- trigonal CoPdNi (P3m1, No. 156), Au at the Pd position (site 1 of 4), x_Au = 25%: DFT-HSE06 N(E) within ~0.4 eV of EF 0.339 states/eV per atom, near-EF spin polarization -30.61 %, max. atomic spin moment ms 2.321 μB
- tetragonal RhPtNi₂Ge₂ (P4mm, No. 99), neutral Rh vacancy, 24-atom supercell: DFT (LDA) N(E) within ~0.4 eV of EF 0.423 states/eV per atom